| formula | symmetry | case | method | result |
|---|---|---|---|---|
| Ni₄Ta₂O₉ | Pbcn | - | r2SCAN+U | formation energy from the elements -2.2 eV/atom |
| Tl₂SnSiTe₄ | P2₁/c | - | r2SCAN+rVV10 | formation energy from the elements -0.3 eV/atom |
| In₃W₅O₁₅ | P4/mbm | - | r2SCAN | net spin moment 0.0 Bohr magnetons per atom |
| Cu₂Nb₄O₁₁ | Cc | - | r2SCAN+U | D_calc 5.34 g/cm^3; decomposition energy (negative if stable) 34 meV per atom |
| Ti₆Sb₂N | P3̄m1 | - | r2SCAN | v_F (rms) 1.93 10⁵ m/s; ω_p,a 2.41 eV; unscreened plasma frequency along b 2.41 eV; intraband plasma frequency for c-axis polarisation 2.53 eV |
| Bi₂GaO₆ | P4₂/mnm | - | r2SCAN, for the best-conducting or the mean polarisation | lowest plasmon energy for the electric field along the most conductive direction or averaged over directions 1.15 eV |
| MnGe₂O₆ | P4₂/mnm | temperature: 300, grain: 20 | Boltzmann equation in r2SCAN | ⟨Γ/ω⟩ (phonon BTE, r2SCAN, 300 K) 0.82 %; wave-like tunneling fraction of the lattice thermal conductivity at room temperature from the Boltzmann transport equation with r2SCAN 1.57 % |
| CaBeBCN | Fmmm | - | r2SCAN | net spin moment 0.0 Bohr magnetons per atom |